DFT results

the aqueous cleavage of the Si-O bond of SiF3-OSn(OH)3 (a cluster model of a silicate of Sn) by OH⁻, 3 further explicit waters, etchant at 1 mol/L, associative path
functional: ωB97M-V/SMD//B3LYP-D4
remark: this method missed its lab check; includes the metal's uptake of water; the metal may hold too few waters; forms with a further bridge, which can be much lower, were left out
electronic energy of the third intermediate relative to the separated reactants (adduct): -204.3 kJ/mol
electronic energy of the fourth transition state relative to the separated reactants (H transfer): -197.8 kJ/mol
electronic energy of the fourth intermediate relative to the separated reactants (adduct): -199.9 kJ/mol
electronic energy of the fifth transition state relative to the separated reactants (Si-O breaks): -177.0 kJ/mol
electronic energy of the product complex relative to the separated reactants: -202.7 kJ/mol

Ru/o-Hf₀.₅Zr₀.₅O₂/Ru stack in short circuit ((111)-oriented Pca2_1 film, (0001)-oriented metal), 6 cation planes thick, ordered alloy, hcp Ru strained to fit the film, abrupt single-domain model, polarization counted from cubic fluorite, with In in place of all the outermost cations and 1/2 O removed for each outermost cation at its top interface, at the top electrode
functional: RPBE on r²SCAN+rVV10 geometries
remark: the same calculation in r2SCAN+rVV10 missed its lab check; includes any change in the interface's bonding
change in the electron barrier on polarization switching (pointing away from the electrode minus toward it): -0.22 eV

the gas-phase protolysis AlF3 + HBr → AlBrF2 + HF
functional: ωB97X-D3(BJ)
reaction entropy at 298 K and 1 bar: 7.9 J/(mol K)
zero-point contribution to the reaction enthalpy: 4.8 kJ/mol

HfB₂ (P6/mmm, #191), Al-on-B substitution
functional: RPBE on r²SCAN geometries
remark: not checked against measurements; may not be converged with the cell's size
solution energy (against bulk Al and bulk B): 3.75 eV